{"formula": "Tm₆FeSb₂", "sg": "P6̄2m", "xc": "r²SCAN+rVV10", "remark": "4f moments left out", "normalized volume derivative of the magnetic moment, (V/M)(dM/dV)": 1.16, "inverse volume compressibility [GPa]": 68.5}
{"formula": "Ce2Co3Ge5", "sg": "Ibam", "xc": "DFT (r2SCAN)", "normalized volume derivative of the magnetic moment, (V/M)(dM/dV)": 3.15, "inverse volume compressibility [GPa]": 107}
{"formula": "Ni₇Pt₃", "sg": "C2/m", "xc": "DFT (r2SCAN)", "normalized volume derivative of the magnetic moment, (V/M)(dM/dV)": 0.74, "inverse volume compressibility [GPa]": 224}
{"formula": "HfTi₆In", "sg": "Amm2", "xc": "DFT (r2SCAN)", "normalized volume derivative of the magnetic moment, (V/M)(dM/dV)": 3.89, "inverse volume compressibility [GPa]": 102}
{"formula": "V₆GaGe", "sg": "Pm3̄", "xc": "DFT (r2SCAN)", "normalized volume derivative of the magnetic moment, (V/M)(dM/dV)": 9.92, "inverse volume compressibility [GPa]": 142}
{"formula": "Mn₃Rh₄Sb", "sg": "I4/mmm", "xc": "DFT (r2SCAN)", "normalized volume derivative of the magnetic moment, (V/M)(dM/dV)": 0.19, "inverse volume compressibility [GPa]": 184}
{"formula": "LiBa₃Os₂O₉", "sg": "P6₃/mmc", "xc": "DFT (r2SCAN)", "normalized volume derivative of the magnetic moment, (V/M)(dM/dV)": 0.05, "inverse volume compressibility [GPa]": 93.7}
{"formula": "FePd4Au3", "sg": "P4/mmm", "xc": "DFT (r2SCAN)", "normalized volume derivative of the magnetic moment, (V/M)(dM/dV)": 0.08, "inverse volume compressibility [GPa]": 170}
{"formula": "Y5Mn2C7", "sg": "Cmmm", "xc": "DFT (r2SCAN)", "normalized volume derivative of the magnetic moment, (V/M)(dM/dV)": 1.81, "inverse volume compressibility [GPa]": 106}
{"formula": "NbMnNi₂", "sg": "P4/mmm", "xc": "DFT (r2SCAN)", "normalized volume derivative of the magnetic moment, (V/M)(dM/dV)": 1.55, "inverse volume compressibility [GPa]": 175}
{"formula": "V3NiP4", "sg": "Pm", "xc": "DFT (r2SCAN)", "normalized volume derivative of the magnetic moment, (V/M)(dM/dV)": 6.50, "inverse volume compressibility [GPa]": 124}
{"formula": "Ca₂CoTiO₆", "sg": "P2₁/c", "xc": "r²SCAN+U", "normalized volume derivative of the magnetic moment, (V/M)(dM/dV)": 1.86, "inverse volume compressibility [GPa]": 191}